Simulation summary

| compound | space group | case | lab value | functional | remark | result |
|---|---|---|---|---|---|---|
| NaGaSnO₄ (sodium gallium tin oxide) | #82 | - | - | DFT-LDA | - | volume 15.0 Å³/atom |
| Hf2SnC MAX phase | P63/mmc | - | - | r²SCAN | - | lowest optical phonon at the zone centre (negative if imaginary) 53.24 cm⁻¹ |
| Zn₃In₃As₂PTe₃ | #8 | - | - | GGA-PBEsol | - | energy of formation -0.29 eV/atom |
| Nb-V-Au compound NbVAu₂ | #123 | -0.75% isotropic strain within the (110) plane | - | r²SCAN | - | lowest optical phonon at the zone centre (negative if imaginary) 77.53 cm⁻¹ |
| Nb-Ru compound Nb₂Ru₃ | #139 | - | - | r2SCAN+D3(BJ)-ATM | - | volume 15.5 Å³/atom |
| ZnGa₂STe₃ | #1 | - | - | MS-B86bl | - | volume 28.9 Å³/atom |
| MgGeN2 | Cm | - | - | r²SCAN | - | lowest optical phonon at the zone centre (negative if imaginary) 147.8 cm⁻¹; mean electronic relative permittivity 4.871; long-wavelength refractive index (mean over directions) 2.207 |
| Hf3N | R-3c | - | - | r²SCAN | - | volume 17.3 Å³/atom |
| Sc₃HfTi₂P₆ (scandium hafnium titanium phosphide) | #12 | - | - | PET-OMAD-S (machine-learned potential) | - | energy of formation -1.41 eV/atom |
| Ag₄CaSb₂ (silver calcium antimonide) | #166 | - | - | PET-OMAD-S (machine-learned potential) | - | bulk modulus 61 GPa |
| Sn7Si | R3m | +1.5% biaxial strain in the (11-20) plane | - | GFN1-xTB (tight binding) | - | energy relative to the unstrained cell 3.995 meV/atom; mean in-plane stress, positive in tension 1.346 GPa |
| Cu₂CdSnS₂Te₂ | #42 | pressurized to 2 GPa | - | DFT-LDA | without LO-TO splitting | top optical phonon 302 cm-1 |
| Ba-Pd-In compound BaPdIn | #187 | - | - | r²SCAN | - | density of states within about 0.2 eV of the Fermi level 0.802 states/eV per atom; mean Fermi velocity 4.528 10⁵ m/s; Drude plasma energy (mean over directions) 4.436 eV; Drude plasma energy (in the basal plane) 4.819 eV; Drude plasma energy (along c) 3.548 eV; resistivity times mean free path, ρλ (mean over directions) 15.64 10⁻¹⁶ Ω m² |
| RbRuF₆ (rubidium ruthenium fluoride) | #166 | - | - | r²SCAN | - | lowest optical phonon at the zone centre (negative if imaginary) -41.05 cm⁻¹ |
| AlB₂ (aluminum boride) | #191 | - | bulk modulus 170 GPa | GGA-PBEsol | - | bulk modulus 192 GPa |
| Be2HgZnTe4 | P3m1 | - | - | r²SCAN | - | hole mass (harmonic mean over directions) 0.303 m_e |
| La₃GaO (lanthanum gallium oxide) | #221 | - | - | DFT-LDA | - | density of states within about 0.2 eV of the Fermi level 0.612 states/eV per atom; shear modulus (Hill average) 39.65 GPa; Young's modulus (Hill average) 102.2 GPa; elastic constant C11 157.1 GPa; elastic constant C12 42.40 GPa; elastic constant C44 30.86 GPa |
| RbCd₃ZnPAs₂ | #25 | - | - | rev-vdW-DF2 | - | computed band gap 0.15 eV |
| CaAl2B2O7 | R32 | - | - | N12 | - | computed band gap 5.29 eV |
| SrCuAgGeS3Se | P1 | - | - | AM05 | doubtful: it includes the strain energy of another functional's geometry | energy of formation -0.68 eV/atom |
| HgZnO₂ (mercury zinc oxide) | #122 | - | - | r²SCAN | without LO-TO splitting | top optical phonon 531 cm-1 |
| Hf8Rh2AgAu | I4/mmm | -1% biaxial strain in the (110) plane | - | r²SCAN | - | strain normal to the (110) plane 0.956 % |
| BaMgAsBr | #129 | - | - | HSE | - | computed smallest direct gap 2.000 eV; hole mass (harmonic mean over directions) 0.909 m_e; shear modulus (Hill average) 16.53 GPa; Young's modulus (Hill average) 42.55 GPa; elastic constant C11 60.90 GPa; elastic constant C12 23.63 GPa |
| KScTi₂O₆ (potassium scandium titanium oxide) | #44 | - | - | GGA-PBEsol | - | volume 11.0 Å³/atom |